Computed values

[r²SCAN] monoclinic CoRh6Pt2 in C2/m, No. 12: computed bandgap energy = 0.00 eV
[r²SCAN] WMoO6 in Amm2: electron DOS mass m_de = 1.2 m_e, effective DOS N_c (T = 300 K) = 3.3e+19 cm⁻³, energy offset of the second conduction band from the first = 0.10 eV, hole eff. mass = 1.7 m_e, m*_DOS,h = 6.0 m_e, VB effective density of states at room temperature = 3.6e+20 cm⁻³
[r²SCAN] tetragonal MgMn2Pd5 in I4/mmm, No. 139: abs. cross section per particle volume (small sphere in water, 400–700 nm) = 14 μm²/μm³, abs. cross section per particle volume (small sphere in water, 700–1350 nm) = 4.0 μm²/μm³
[r²SCAN] Ag2GaAl in C2/c: worst-axis ρ_0λ = 12.5 ×10⁻¹⁶ Ω m²